N at a subsurface interstitial site of the Co/Si-terminated CoSi(100) surface, N areal density 1.3 nm⁻², energetically preferred site between 2.15 and 4.3 Å deep / r2SCAN+rVV10 on rescaled rev-vdW-DF2 geometries (remark: the same calculation in rev-vdW-DF2 missed its lab check on pure metals; the slab may have a lower magnetic state; the clean slab may be magnetic) / E_abs = E(host + N) − E(host) − [E(NH₃, gas) − 3/2 E(H₂, gas)] 3.39 eV
subsurface interstitial Si under the N-terminated ε-TaN(10-11) surface, Si areal density 1.2 nm⁻², energetically preferred site between 2.15 and 4.3 Å deep / RPBE on rescaled rev-vdW-DF2 geometries (remark: the same calculation in rev-vdW-DF2 missed its lab check on pure metals; a host atom moved far off its site; metastable, as a structure with a displaced host atom lies over 1 eV lower) / absorption energy (Si taken from solid Si, negative if exothermic) 7.42 eV / energy referenced to silicon adsorbed on the surface 7.70 eV